Within r2SCAN, GaPtPd2 in No. 69 is found to have an atomic volume of 15 Å³ per atom.
Within r2SCAN, Ni2PdCu in P4/mmm is found to have an atomic volume of 12 Å³ per atom.
MgCoCu in Imma was studied in r2SCAN, where its Co 3d orbital occupancy per atom equals 7.9, its mean energy of the filled cobalt 3d states measured from the Fermi level equals -2.15 eV, its Cu 3d orbital occupancy per atom equals 9.8 and its mean energy of the filled copper 3d states measured from the Fermi level equals -3.27 eV.
P3N3Br3F3 in Cmc21 was studied in r²SCAN+rVV10, where its F 2p orbital occupancy per atom equals 5.5 and its barycentre of the filled part of the F 2p band referenced to the valence band edge E_v equals -5.79 eV.